Calculated properties

crystal, space group, theory, density of states within about 0.4 eV of the Fermi level [states/eV per atom]
PbSi6C3Ge4, Imm2, mTASK, 0.151